DFT results

We ran ωB97M-V//r²SCAN+rVV10 on imidazole adsorbed on Si0.5Ge0.5(100)-(2×1), with one H on each dimer atom (coverage 0.82 per nm², intact) (remark: not checked against measurements; one random arrangement of the alloy) and found that its adsorbate binding energy E$_b$ (more negative = stronger binding) is -0.38 eV.
When AlMeCl2 adsorbed on bare α-Al2O3(0001) (associative (non-dissociative) adsorption at 0.73 nm⁻²) is calculated with r²SCAN+rVV10 (remark: not checked against measurements; counts from the monomer, though the vapour can be largely dimers), the adsorbate binding energy E$_b$ (more negative = stronger binding) is -5.03 eV.
When NH$_3$ adsorbed on Mo(110) with an O precoverage of 10.7 nm⁻² (in-plane cell area 1.12 nm²) is calculated with rev-vdW-DF2 (remark: this method missed its lab check on clean surfaces; the layer has a lower arrangement that the search missed), the adsorption energy ΔE$_{ads}$ (exothermic negative) is -1.38 eV and the change in adsorption energy relative to the clean surface (positive = weaker binding) is -0.26 eV.
When adsorbed PH$_3$ on rutile SnO$_2$(110) after fluorination to 4.7 terminal plus 4.7 bridging F per nm² (associative (non-dissociative) adsorption at 0.78 nm⁻²) is calculated with r²SCAN+rVV10 (remark: not checked against measurements; depends on the slab's thickness; at best metastable, as a reacted form is lower in r2SCAN+rVV10), the adsorbate binding energy E$_b$ (more negative = stronger binding) is -0.41 eV.
When SiMe3(OH) adsorbed on α-cristobalite SiO2(101) with 4.9 single silanols per nm² (associative (non-dissociative) adsorption at 0.61 nm⁻²) is calculated with RPBE-D3//r²SCAN+rVV10 (remark: the same calculation in r2SCAN+rVV10 missed its lab check), the adsorbate binding energy E$_b$ (more negative = stronger binding) is -0.81 eV.
We ran ωB97M-V//r²SCAN+rVV10 on TMCS adsorbed on a bare GaN(10$\bar{1}$0) surface (associative (non-dissociative) adsorption at 1.01 nm⁻²) (remark: not checked against measurements; at best metastable, as a reacted form is lower in r2SCAN+rVV10) and found that its adsorbate binding energy E$_b$ (more negative = stronger binding) is -0.96 eV.
We ran rev-vdW-DF2//r²SCAN+rVV10 on BH3 adsorbed on bare monoclinic HfO2(-111) (coverage 0.76 per nm², intact) (remark: not checked against measurements; counts from the monomer, though the vapour can be largely dimers) and found that its adsorbate binding energy E$_b$ (more negative = stronger binding) is -2.16 eV.
We ran rev-vdW-DF2//r²SCAN+rVV10 on trisilylamine adsorbed on AlN(0001), with NH2 on three in four of the top Al atoms and NH3 on the rest (associative (non-dissociative) adsorption at 1.00 nm⁻²) (remark: not checked against measurements; the slab has an unscreened polarization field) and found that its adsorbate binding energy E$_b$ (more negative = stronger binding) is -0.46 eV.
We ran ωB97M-V//r²SCAN+rVV10 on TiBr$_4$ on Si(100)-(2×1) where every dimer carries one OH on one atom and one H on the other, the OH always on the same side of the row (associative (non-dissociative) adsorption at 0.85 nm⁻²) (remark: not checked against measurements) and found that its adsorbate binding energy E$_b$ (more negative = stronger binding) is -0.99 eV.
When Al(CH$_3$CH(CH$_2$)CH$_3$)2Br on Al-terminated γ-TiAl(110) is calculated with optB88-vdW//rev-vdW-DF2 (remark: the same calculation in rev-vdW-DF2 missed its lab check; some starts fell apart, so it may be short-lived), the adsorption energy ΔE$_{ads}$ (exothermic negative) is -1.58 eV and the formation energy referenced to solid Al and gas-phase HBr, CH$_4$ and H$_2$ is 2.19 eV.
We ran RPBE-D3//r²SCAN+rVV10 on Mo(CO)6 on dimer-reconstructed diamond(100) (2×1) with a single H on each dimer atom (undissociated, 0.99 molecules/nm²) (remark: not checked against measurements) and found that its adsorbate binding energy E$_b$ (more negative = stronger binding) is -0.37 eV.
When NH adsorbed on hydroxylated anatase TiO2(001), with 4.7 terminal OH per nm² (coverage 0.78 per nm², intact) is calculated with ωB97M-V//r²SCAN+rVV10 (remark: not checked against measurements; the real surface's reconstruction is left out; at best metastable, as a reacted form is lower in r2SCAN+rVV10), the adsorbate binding energy E$_b$ (more negative = stronger binding) is -1.57 eV.
We ran vdW-DF2 on SiMe2(NMe2)2 adsorbed on TiN(111), with a full layer of O in the places of the next N (associative (non-dissociative) adsorption at 1.08 nm⁻²) (remark: not checked against measurements; an idealized termination; a bond of the surface opens) and found that its adsorbate binding energy E$_b$ (more negative = stronger binding) is -1.84 eV.
When O$_2$ on Ru(10$\bar{1}$5) with 5.9 preadsorbed C$_2$H$_5$ per nm² (in-plane cell area 1.35 nm²) is calculated with r²SCAN+rVV10//rev-vdW-DF2 (remark: the same calculation in rev-vdW-DF2 missed its lab check on clean surfaces; it may split as it lands; the layer has a lower arrangement that the search missed; the search may have missed a lower arrangement of the layer), the adsorption energy ΔE$_{ads}$ (exothermic negative) is -2.09 eV.
When CH4 adsorbed on β-Si3N4(0001) with 6.0 NH2 and 6.0 NH per nm² (coverage 0.67 per nm², intact) is calculated with HSE06-D3//r²SCAN+rVV10 (remark: not checked against measurements), the adsorbate binding energy E$_b$ (more negative = stronger binding) is -0.16 eV.
We ran r²SCAN+rVV10 on tBuOH adsorbed on a free monolayer of MoS2 (associative (non-dissociative) adsorption at 0.72 nm⁻²) (remark: not checked against measurements) and found that its adsorbate binding energy E$_b$ (more negative = stronger binding) is -0.34 eV.
When EtOH adsorbed on bare InP(110) (coverage 0.68 per nm², intact) is calculated with rev-vdW-DF2//r²SCAN+rVV10 (remark: the same calculation in r2SCAN+rVV10 missed its lab check), the adsorbate binding energy E$_b$ (more negative = stronger binding) is -0.92 eV.
We ran RPA@PBEsol//r²SCAN+rVV10 on HF over fluorinated c-In$_2$O$_3$(111) (bixbyite, 3.4 F_br per nm²) (associative (non-dissociative) adsorption at 0.56 nm⁻²) (remark: not checked against measurements; partly dissociated, with a bond stretched by over 18%; at best metastable, as a reacted form is lower in r2SCAN+rVV10; a bond of the surface opens) and found that its adsorbate binding energy E$_b$ (more negative = stronger binding) is -0.95 eV.
We ran ωB97M-V//r²SCAN+rVV10 on EtI adsorbed on bare Cu2O(111) (associative (non-dissociative) adsorption at 0.81 nm⁻²) (remark: not checked against measurements) and found that its adsorbate binding energy E$_b$ (more negative = stronger binding) is -1.39 eV.
When CH$_3$NCNCH$_3$ adsorbed on the Si-terminated CoSi$_2$(111) surface precovered with 16.1 Si atoms/nm² (in-plane cell area 1.12 nm²) is calculated with RPBE//rev-vdW-DF2 (remark: the same calculation in rev-vdW-DF2 missed its lab check on clean surfaces), the adsorption energy ΔE$_{ads}$ (exothermic negative) is -0.62 eV and the change in adsorption energy relative to the clean surface (positive = weaker binding) is 0.67 eV.
We ran optB88-vdW//rev-vdW-DF2 on HCl adsorbed on Al-terminated θ-CuAl2(001) precovered with 9.6 Cl per nm² (1.46 nm² cell) (remark: the same calculation in rev-vdW-DF2 missed its lab check on clean surfaces; the surface itself rearranges; the layer has a lower arrangement that the search missed; may include a further rebuilding of the surface) and found that its adsorption energy ΔE$_{ads}$ (exothermic negative) is -0.49 eV.
We ran RPBE-D3//r²SCAN+rVV10 on aniline adsorbed on hydroxylated wurtzite ZnO(10-10), with 3.0 terminal OH, 3.0 bridging OH and 3.0 H2O per nm² (associative (non-dissociative) adsorption at 0.75 nm⁻²) (remark: not checked against measurements) and found that its adsorbate binding energy E$_b$ (more negative = stronger binding) is -0.79 eV.
We ran RPBE//rev-vdW-DF2 on ScCp3 adsorbed on Al/Sc-terminated Al3Sc(111) (remark: the same calculation in rev-vdW-DF2 missed its lab check) and found that its adsorption energy ΔE$_{ads}$ (exothermic negative) is -0.22 eV and its E$_f$ [reference phases: Sc(s), CH$_4$(g), H$_2$(g)] is 16.85 eV.
When SiMe2Cl2 adsorbed on bare Ge(100), with buckled dimers (p(2×2)) (associative (non-dissociative) adsorption at 0.78 nm⁻²) is calculated with r²SCAN+rVV10 (remark: this method missed its lab check; at best metastable, as a reacted form is lower in r2SCAN+rVV10), the adsorbate binding energy E$_b$ (more negative = stronger binding) is -0.55 eV.